DFT results

- NbReGe₂Si₂ in Cm, No. 8, (001)-plane biaxial strain: +1%: PBEsol density of states within about 0.2 eV of the Fermi level 0.260 states/eV per atom, energy relative to the unstrained cell 3.484 meV/atom, mean in-plane stress, positive in tension 3.998 GPa
- ZrSi₃ in I4/mmm, No. 139: PBEsol (remark: doubtful) mean Fermi velocity 5.450 10⁵ m/s